Q: What does r2SCAN+D3(BJ) give for BaIn2O4 (space group Fd-3m)?
A: The min. optical phonon freq. at Γ (imag. as negative) is 98.89 cm^-1, the orientationally averaged electronic relative permittivity ε_r,∞ is 4.014, the static refractive index n(0) averaged over directions is 2.004 and the signed birefringence (n_ε − n_ω) is 0.000.

Q: What does DFT-PBEsol give for InPt5 (space group P-62m, No. 189)?
A: The min. optical phonon freq. at Γ (imag. as negative) is 61.41 cm^-1.

Q: What does DFT-PBEsol give for AlInWO6 (space group P312) (+1% biaxial strain in the (10-10) plane)?
A: The min. optical phonon freq. at Γ (imag. as negative) is 110.1 cm^-1, the orientationally averaged electronic relative permittivity ε_r,∞ is 5.891 and the static refractive index n(0) averaged over directions is 2.427.

Q: What does DFT-PBEsol give for Cd2SnSiP4 (space group I-4) (-1.2% biaxial strain in the (110) plane)?
A: The min. optical phonon freq. at Γ (imag. as negative) is 57.38 cm^-1.

Task: estimate the DFT-r2SCAN result for CuSr (space group R-3m, No. 166) ([0001] axis strained uniaxially by -2%).
Answer: min. optical phonon freq. at Γ (imag. as negative) 70.26 cm^-1

Q: What does r2SCAN+D3(BJ) give for LaOH (space group R-3m, No. 166) (in the unit cell of AcOH)?
A: The min. optical phonon freq. at Γ (imag. as negative) is 89.94 cm^-1, the orientationally averaged electronic relative permittivity ε_r,∞ is 4.236, the static refractive index n(0) averaged over directions is 2.058 and the signed birefringence (n_ε − n_ω) is -0.005.

Task: estimate the DFT-PBEsol result for In2ZnHf (space group P4/mmm, No. 123).
Answer: min. optical phonon freq. at Γ (imag. as negative) 104.2 cm^-1

Q: What does MACE-MPA-0 (machine-learned potential) give for Mo2W (space group P-1, No. 2)?
A: The min. optical phonon freq. at Γ (imag. as negative) is 120.8 cm^-1.